First-principles data

RuCo3NiSi10 (Cm), -2% uniaxial strain along [010] by PET-OMat-S (machine-learned potential) → volume 13.3 Å³ per atom